Simulation summary

HSE06 + spin-orbit coupling predicts that hole-type charge carriers in Pb9TiO11 in P4 has a highest power factor over relaxation time (300 K) of 7.3 ×10¹⁰ W/(m K² s), a highest power factor over relaxation time (600 K) of 12 ×10¹⁰ W/(m K² s) and a highest power factor over relaxation time (900 K) of 16 ×10¹⁰ W/(m K² s).